First-principles data

Ag₂BaGe₂ (Fmmm, No. 69) | PET-MAD-S 1.6 (machine-learned potential) | bulk modulus B 64 GPa
RbMgCrBr6 (P312), (11-20) surface, 10.0 Å film | HISS | magnetization M 0.3 μ_B/atom